Computed values

Calculations on AlWCN (11-20) (P3m1) (6.2 Å film) with GGA-PBE yield a specific surface energy of 1.65 J m⁻².
Calculations on TiSiO4 (Cmmm) with DFT-LDA yield a conduction-band effective mass of 0.83 mₑ.
Calculations on SrCd2As2 (0001) (P-3m1) (7.3 Å film) with GGA-PBE yield a specific surface energy of 0.40 J m⁻².
With GGA-PBE, we obtain for V_{Re} (q = 0) (site 1 of 2) in Re (P63/mmc) (36-atom cell, from the pure elements) a formation energy E_f of 3.47 eV.
Calculations on OsRhAl2 (Fm-3m) with GGA-PBEsol yield a formation energy per atom of -0.74 eV atom⁻¹.
With optB88-vdW, we obtain for the (11-20) surface of TlBiSeTe (R3m) (4.4 Å film) a calculated min. direct gap of 1.300 eV.
Calculations on Pd (110) (4.2 Å film) with revPBE yield a density of states within about 0.2 eV of the Fermi energy of 2.637 states/eV per atom.
With PBE+D3(BJ), we obtain for LaBiO2I2 (P4mm) a hole eff. mass (directional harmonic avg.) of 0.760 mₑ, an isotropic shear modulus μ (Hill approximation) of 20.91 GPa, a Young's modulus (Voigt–Reuss–Hill average) of 51.78 GPa, an elastic stiffness constant C11 of 101.3 GPa and an elastic stiffness constant C12 of 33.49 GPa.